We ran PET-OMat-S (machine-learned potential) on Ir3PdGe2 (space group P-6m2, no. 187) and found that its ΔEf is -0.05 eV per atom.
We ran OFR2 on GaCu2CoSc4 (space group R-3m, no. 166) and found that its density of states within about 0.2 eV of the Fermi energy is 0.622 states/eV per atom.
We ran PBEsol on Bi3RuMn (space group Cmmm, no. 65) and found that its density of states within about 0.2 eV of the Fermi energy is 0.585 states/eV per atom, its spin polarization near the Fermi level is -5.06 % and its largest single-site spin moment (m_max) is 3.666 μB.
We ran MN15-L on IrAgCs2Cl6 (space group Fm-3m, no. 225) and found that its harmonic average of the effective mass of holes over crystal directions is 2.687 m_e.
We ran HSE06 on Al4PBiSb2 (space group I-42m, no. 121) and found that its calculated minimum direct energy gap is 1.230 eV.
We ran r2SCAN+rVV10 on Cd3LiKO4 (space group Cm, no. 8) and found that its calculated band gap is 1.08 eV.
When ZrNi2Si2 (space group I4/mmm) (+1% biaxial strain in the (100) plane) is calculated with r2SCAN, the calculated band gap is 0.00 eV.
When SnAl5Pd3Ru3 (space group Cmm2, no. 35) ((001) in-plane biaxial strain of -0.5%) is calculated with PBEsol, the density of states within about 0.4 eV of the Fermi energy is 0.261 states/eV per atom, the E_strained − E_unstrained is 0.735 meV atom⁻¹ and the mean in-plane stress σ∥ (positive = tensile) is -1.623 GPa.
When NbRu2Ni (space group P4/mmm) is calculated with PBEsol, the density of states within about 0.2 eV of the Fermi energy is 0.824 states/eV per atom and the mean Fermi velocity ⟨vF⟩ is 4.306 10⁵ m/s.
When Ta4C3P (space group R-3m) (on the lattice of Zr4C3P) is calculated with PET-OMat-S (machine-learned potential), the second-order elastic constant C44 is 55.19 GPa, the Hill-averaged Poisson ratio is 0.280, the polycrystalline longitudinal sound velocity is 4.576 km s⁻¹, the polycrystalline transverse sound velocity is 2.529 km s⁻¹ and the elastic Debye temperature θD is 345.2 K.
We ran HSE06 on Nb4TiC4 (space group I4/m, no. 87) (ε_[110] = +1%, uniaxial) and found that its calculated band gap is 0.00 eV.
We ran PET-OMat-S (machine-learned potential) on CuTi4Te8 (space group F-43m, no. 216) and found that its lowest optical-branch frequency at the BZ center (negative for an imaginary mode) is 61.06 cm-1.